| compound | space group | theory | remark | energy of mixing from Sr2ZnWO6 and Ca2ZnWO6 in the P21/c structure [meV/atom] |
|---|---|---|---|---|
| triclinic SrCa3Zn2W2O12 | P1 | vdW-DF-C09 | - | 8.912 |
| monoclinic SrCaZnWO6 | Pc | HSE06 | doubtful: it includes the strain energy of another functional's geometry | 10.19 |